| Compound | Space group | Theory | Result |
|---|---|---|---|
| Tl<sub>2</sub>PbPo<sub>2</sub> | No. 166 | DFT (r2SCAN) | r2SCAN gap without the coupling 0.57 eV |
| Mg2Al2Te2Se3 | P-3m1 | r²SCAN+rVV10 shifted to the HSE06 gap | refractive index at 589 nm (across c) 2.63; refractive index at 589 nm (along c) 2.64 |
| Tl<sub>2</sub>AgAlF<sub>6</sub> | No. 225 | hybrid DFT (HSE06) | theoretical band gap 4.91 eV |
| HfTi2NiPd3As4 | Pm | DFT (r2SCAN) | states at Fermi level with spin-orbit coupling 0.13 per eV per atom |
| CrOsO<sub>4</sub> | No. 65 | r²SCAN+U | states at Fermi level with spin-orbit coupling 0.29 per eV per atom |
| Sr4Ga2Bi5 | P2/m | r²SCAN+rVV10 | interband ε2 (0.5 eV) 52; interband ε2 (0.75 eV) 38; interband ε2 (1 eV) 20; interband ε2 (1.25 eV) 15; interband ε2 (1.5 eV) 16; interband ε2 (2 eV) 14 |
| FrAl(SO4)2 | P-3 | DFT (r2SCAN) | nearest neighbours (S–O) 1.45 Å; nearest neighbours (Al–O) 1.89 Å; nearest neighbours (Fr–O) 3.15 Å |
| Ba<sub>3</sub>Pd<sub>3</sub>Zn | No. 12 | DFT (r2SCAN) | mean Bader charge (Ba) 1.14 e; mean Bader charge (Pd) -1.14 e; mean Bader charge (Zn) -0.01 e |
| SrPt2Cd4 | P42/mnm | DFT (r2SCAN) | interband ε2 (3 eV) 11; interband ε2 (5 eV) 3.7 |
| La<sub>4</sub>ZnGa<sub>2</sub> | No. 166 | DFT (r2SCAN) | colour CIELAB (L*) 78; colour CIELAB (a*) 4; colour CIELAB (b*) -6; colour CIELAB (C*) 7 |
| Ba2CuReO6 | R-3m | hybrid DFT (HSE06) | theoretical band gap 1.64 eV |
| Na<sub>4</sub>Pt<sub>3</sub> | No. 191 | DFT (r2SCAN) | interband ε2 (3 eV) 7.7; interband ε2 (5 eV) 3.5 |